GaCu2Ag4 (No. 139); DFT-r2SCAN; volume 16.5 Å³ per atom
ordered In0.5Ga0.5P0.5Sb0.5 (No. 25), +2% biaxial strain in the (100) plane; DFT-PBEsol; volume 27.6 Å³ per atom
AgY2NaSe4 (No. 10), at 2 GPa; DFT-PBEsol; volume 23.0 Å³ per atom
ScAgZnSn (Pmmm); PET-OMat-S (machine-learned potential); volume 19.6 Å³ per atom
ordered Sc0.5Al0.5N (No. 123), +3.6% biaxial strain in the (001) plane; DFT (LDA); volume 10.2 Å³ per atom
AuPt4 (No. 166); OFR2; volume 15.5 Å³ per atom
SnAu3Sr2 (No. 166); vdW-DF2; volume 27.9 Å³ per atom
GaAlRu3W (No. 139); PET-MAD-S 1.6 (machine-learned potential); volume 13.9 Å³ per atom